Cl on O's site next to interstitial O in monoclinic ZrO2 in P21/c (charge -2, spin 1/2, on the O site with 3 Zr at a mean 2.09 Å, about C1 symmetry, nucleus: Zr with 7 O at 2.05 to 2.21 Å, 3.38 Å from the atom with the most spin) was studied in r2SCAN on HSE06 geometries (remark: not checked against measurements), where its ⁹¹Zr nuclear quadrupole coupling constant (NQCC) equals -28.5 MHz.